First-principles data

In<sub>2</sub>GeTe (space group I-42d)
functional: HSE06+D3
calculated E<sub>g</sub>^dir: 0.65 eV
calculated band gap including spin-orbit coupling: 0.47 eV
density ρ: 5.71 g/cm3
energy above the convex hull of competing phases: 47 meV/atom